Calculated properties

We ran r2SCAN50 on Ge1 S2 Se2 Sn1 in #16 (remark: doubtful: it includes the strain energy of another functional's geometry) and found that its mixing energy relative to SnSSe and GeSSe in the Pccm structure is 3.475 meV/atom.